Computed values

Formula  System  Theory  Remark  Result
an extra Pt atom in fluorosilicate glass (SiOF) with 7% F  charge 0, mean over cells' lowest sites  DD-PBE0 on r²SCAN geometries  not checked against measurements; the glass is a bond-switching model  solution energy (atomic Pt reference) -0.88 eV
HF-induced Si–O bond scission in Si(CH3)F2–OSiH3 (low-k OSG cluster model) in water  3 further explicit waters, etchant at 1 mol/L, associative path  B3LYP-D4/C-PCM  this method missed its lab check  free energy rise between the two structures that determine the ωB97M-V barrier (25 °C) 62.6 kJ/mol
amorphous phase of In-Ga-Zn-O with 1:3:6 cation stoichiometry  O atom (neighbours Ga at 1.82 Å (which has 4 O), Ga at 1.83 Å (3 O), Zn at 2.08 Å (4 O); 2.69 Å from the defect) at an O vacancy holding one H (charge +1; as H on metal; the missing O was bonded to 2 Ga and 1 Zn; nearest metals Ga at 1.8 Å, Ga at 1.8 Å, Zn at 2.6 Å, Zn at 3.2 Å and Ga at 3.4 Å)  HSE06 on r²SCAN geometries  such values missed their lab check; a learned potential made the glass  oxygen-17 quadrupolar coupling C_Q 6.11 MHz; asymmetry parameter of the nuclear quadrupole interaction 0.59
a single Y adatom on bare GaN(10-10)  -  transition-state theory on HSE06//r²SCAN+rVV10 with r²SCAN+rVV10's prefactor  the same calculation in r2SCAN+rVV10 missed its lab check on barriers; the adatom is metastable, as it's lower once it enters or rearranges the surface  surface-diffusion hop rate per path, second-lowest-barrier direction, 25 °C 5.4e-38 s⁻¹; surface-diffusion hop rate per path, second-lowest-barrier direction, 100 °C 6.4e-28 s⁻¹; surface-diffusion hop rate per path, second-lowest-barrier direction, 250 °C 2e-16 s⁻¹; surface-diffusion hop rate per path, second-lowest-barrier direction, 400 °C 4.6e-10 s⁻¹